Simulation summary

low-density amorphous InGaZnO₄ (5.53 g/cm³), O atom (neighbours Ga at 1.86 Å (which has 4 O), Zn at 1.94 Å (4 O), Zn at 2.06 Å (4 O), Zn at 2.09 Å (5 O); 2.32 Å from the defect) at an O vacancy (charge +2; the missing O was bonded to 1 In and 3 Zn; nearest metals Zn at 2.1 Å, In at 2.2 Å, Zn at 2.7 Å, Zn at 2.8 Å and Ga at 3.3 Å)
functional: r²SCAN with half a core hole
remark: such values missed their lab check; a learned potential made the glass
shift of the onset of the O K-edge absorption (relative to the same atom without the defect): 0.35 eV
shift of the centroid of the O K-edge absorption (relative to the same atom without the defect): -0.09 eV